With RPBE, we obtain for hcp Ru (21-31) twin boundary, Cr segregant (solute concentration at the boundary of 1 atom/0.93 nm²) (remark: only its sign in r2SCAN was checked against measurements) a Rice-Wang ΔW<sub>sep</sub> per solute, most favorable free-surface site on either side of the fracture (< 0 embrittling) of 0.06 eV.
With G0W0@ωB97X-D3(BJ)//ωB97X-D3(BJ), we obtain for gaseous InMe2Cl (name: chlorodimethylindium) (remark: not checked against measurements) an E<sub>B</sub> of occupied level 8 (numbered from the HOMO, degenerate levels grouped) of 23.4 eV, an E<sub>B</sub> of occupied level 9 (numbered from the HOMO, degenerate levels grouped) of 24.8 eV and an E<sub>B</sub> of occupied level 10 (numbered from the HOMO, degenerate levels grouped) of 24.9 eV.
Calculations on the reaction O-Co(C5H5)* + MeOH → O-Co(OMe)* + CpH (co-reactant's ligand exchange; following O-H* + CoCp2 → O-Co(C5H5)* + CpH; the grafted Co is bonded to one O and one OH of the surface) on α-cristobalite SiO<sub>2</sub>(101) with 4.9 Q3 silanols (single Si-OH) per nm² (in-plane supercell area 1.63 nm²) with HSE06-D3(BJ)//r²SCAN+rVV10 (remark: not checked against measurements; its electronic state is in doubt; the reference surface isn't in its lowest form; the reference surface relaxed to a lower form) yield an energy of adsorption before reaction, with negative values for bound states of -0.56 eV.
Calculations on an O atom (neighbours Zn at 1.90 Å (which has 4 O), Zn at 1.94 Å (4 O), Zn at 1.98 Å (4 O), Zn at 2.25 Å (5 O); 2.56 Å from the defect) at interstitial H (charge -1; as H on metal; nearest metals In at 1.8 Å, Zn at 2.5 Å, Zn at 2.6 Å, Zn at 2.7 Å and Zn at 3.2 Å) in amorphous ternary oxide containing indium and zinc in a mole ratio of 1 to 3 with r²SCAN ΔSCF (remark: not checked against measurements; a learned potential made the glass; usually not the lowest form at this charge; without the cell's charged background, about 0.2 eV higher per unit of positive charge) yield an E<sub>B</sub>(O 1s) − ⟨E<sub>B</sub>(O 1s, defect-free film)⟩ of -0.66 eV.
With RPBE//rev-vdW-DF2, we obtain for adsorbed AlH(CH<sub>3</sub>)<sub>2</sub> on Al-terminated Al<sub>3</sub>Ti(110) carrying 15.0 pre-adsorbed F per nm² (slab cell with a surface area of 1.4 nm²) (remark: the same calculation in rev-vdW-DF2 missed its lab check on clean surfaces; the surface itself rearranges; an adsorbed state may be short-lived; the layer has a lower arrangement that the search missed; may include a further rebuilding of the surface; it binds differently on the clean surface) a ΔE<sub>ads</sub> relative to the clean surface (positive = weaker adsorption) of 0.65 eV.
With rev-vdW-DF2, we obtain for the decomposition of surface-bound MoO<sub>2</sub>Br<sub>2</sub> to surface-bound MoO<sub>2</sub>Br and Br on Mo(321) already carrying 6.3 Br adatoms per nm² (slab cell with a surface area of 1.11 nm²) (remark: this method missed its lab check on clean surfaces' barriers; the saddle has no imaginary mode on a rigid slab; the layer rearranges into a higher form than its reference, and a lower one may exist; the clean surface's value is doubtful) a change in apparent activation energy relative to the clean surface, both measured from the gas phase of 3.15 eV.
Calculations on the reaction Cl* + H* → HCl(g) (recombinative desorption) at two top atoms that face each other across a trough (In-Cl and Sb-H) on otherwise uncovered (110) surface of InSb (in-plane supercell area 1.80 nm²) with rev-vdW-DF2//r²SCAN+rVV10 (remark: r2SCAN+rVV10 missed its lab check on barriers) yield an activation energy of 0.37 eV, an E<sub>a</sub>,rev (from adsorbed products) of 0.09 eV and an effective energy barrier including the desorption step (largest climb from any state to any later state) of 0.68 eV.
Calculations on C on O's site next to La on Hf's site in monoclinic HfO2 (space group P21/c) (charge +2, spin 1/2, on the O site with 3 Hf at a mean 2.08 Å, about C1 symmetry, nucleus: Hf with 7 O at 2.02 to 2.27 Å, 3.21 Å from the atom with the most spin) with DD-PBE0 on HSE06 geometries (remark: the isotropic part lacks core polarization) yield a ¹⁷⁷Hf isotropic hyperfine parameter a<sub>iso</sub> of 30.9 MHz and a ¹⁷⁷Hf anisotropic hyperfine parameter b (A∥ = a + 2b) of 2.05 MHz.
With RPBE on rescaled r²SCAN geometries, we obtain for a free-standing (110) slab, 0.48 nm thick, of hafnium nitride (space group Fm-3m) (thickness of 3 atomic planes) (remark: this method missed its lab check on elements' work functions) a work function Φ of 3.62 eV.
Calculations on a free-standing 4.03 nm thick (110) film of OsAl (space group Pm-3m) (19 atomic layers) with RPBE on rescaled r²SCAN geometries yield a DOS at E<sub>F</sub> of 0.730 states/(eV atom).
With DFT (r2SCAN), we obtain for Re diffusion along the Σ5 (310)[001] symmetric tilt grain boundary in fcc Rh (remark: this method missed its lab check) an activation energy for diffusion along [001] (including any defect formation energy) of 1.58 eV and an activation energy for diffusion along [1-30] (including any defect formation energy) of 2.00 eV.
With hybrid DFT (HSE06), we obtain for chlorine at an interstitial site in diamond cubic silicon (charge 0, spin 1/2, about C2 symmetry, nucleus: Si with 4 Si at 2.30 to 2.38 Å, 2.37 Å from the atom with the most spin, mean of 2 alike) (remark: the cell is far too small for this state; sensitive to the k-mesh) a Voronoi atomic spin population ρ of 0.019 electrons, a PAW-sphere s spin population of the atom of 0.002 electrons, a p-orbital spin population in the atom's PAW sphere of 0.003 electrons and a d-projected spin magnetization within the atom's PAW sphere of 0.001 electrons.